When Pd2Pt2Sn (space group C2/m) is calculated with r2SCAN meta-GGA, the shear modulus is 37.2 GPa, the Young's modulus E is 105 GPa, the Poisson's ratio ν is 0.41, the ρ is 15 g/cm³, the K is 200 GPa and the universal anisotropy index A^U is 1.3.

When Fr2EuF4 (space group I4/mmm) is calculated with r2SCAN meta-GGA, the σ_abs/V for a small spherical nanoparticle in water at λ = 400–700 nm is 4.1 μm²/μm³ and the σ_abs/V for a small spherical nanoparticle in water at λ = 700–1350 nm is 0.95 μm²/μm³.

When CaGaSi (space group P63/mmc) is calculated with r2SCAN meta-GGA, the occupation n_4s per Ga atom is 1.1, the barycentre of the filled part of the Ga 4s band referenced to the Fermi energy is -7.69 eV, the occupation n_4p per Ga atom is 2.6, the barycentre of the filled part of the Ga 4p band referenced to the Fermi energy is -3.60 eV, the occupation n_3p per Si atom is 3.3 and the barycentre of the filled part of the Si 3p band referenced to the Fermi energy is -3.27 eV.

When Mg3MnAu12 (space group P4/mmm) is calculated with r2SCAN meta-GGA, the density of states at the Fermi level with spin-orbit coupling is 0.30 per eV per atom.